Computed values

According to MACE-MPA-0 (machine-learned potential), Ti6MoCo5 in Immm has a formation energy per atom of -0.36 eV/atom.
At the PET-OMat-S (machine-learned potential) level, IrFe6Ru2 in Immm shows a formation energy per atom of 0.10 eV/atom.